First-principles data

Within r2SCAN meta-GGA, the neutral C vacancy (next to 4 Si) in SnSi4C (Cm, No. 8) (36-atom cell, from the pure elements) is found to have a ΔE_f of 0.57 eV.
A (101)-oriented surface of CrIr (P4/mmm, No. 123) (4.3 Å film) was studied in WC, where its average DOS within approximately ±0.2 eV of the Fermi level equals 1.009 states/eV per atom.